| formula | case | theory | remark | ΔHf (EF = E_VBM + Eg/2) [eV] | lowest-formation-energy charge state at midgap [e] | formation energy at the VBM for charge state +2 [eV] | formation energy at the VBM for charge state +1 [eV] | formation energy at the VBM for charge state 0 [eV] | formation energy at the VBM for charge state -1 [eV] |
|---|---|---|---|---|---|---|---|---|---|
| 4H-silicon carbide | Sr-on-Si substitution, substitutional 2a site bonded to 4 C, mean bond length at the site 1.88 Å, atoms exchanged with the pure elemental phases | HSE06 | not checked against measurements | 7.49 | -1 | 6.77 | 7.10 | 7.88 | 9.06 |